1. N_O defect near the interface of SiO2 with the polar faces of GaN, amorphous SiO2 on GaN(0001) (Ga face), interface no. 1, 2.3 Å from the interface into the SiO2, site with 2 Si nearest neighbours: r²SCAN (remark: one site in one model; the same calculation in HSE06 missed its lab check) thermodynamic charge transition level ε(0/-1) referenced to the GaN valence band maximum 1.33 eV